DFT results

Task: estimate the r²SCAN+rVV10 shifted to the HSE06 gap result for FrRbVS$_3$ (C2/m, #12).
Answer: n$_b$(589 nm) 2.03, RI at 589 nm (vibration direction 12° from a) 2.27 and principal refractive index at 589 nm (axis inclined 50° to c) 2.52

Q: What does r²SCAN+U give for Tl2CoF4 (C2/m)?
A: The mean Bader charge on thallium atoms is 0.86 e, the mean Bader charge on cobalt atoms is 1.53 e and the mean Bader charge on fluorine atoms is -0.81 e.

Q: What does r²SCAN with spin–orbit coupling give for V$_3$Fe (Pm$\bar{3}$n, #223)?
A: The orbital moment per Fe atom (M ∥ a) is 0.026 μ_B.

Task: estimate the r²SCAN result for Ca2Cu3ZnP4 (P-4m2).
Answer: real relative permittivity (n² − k²) at 633 nm 8.9 and imaginary part of the dielectric constant at a wavelength of 633 nm 6.1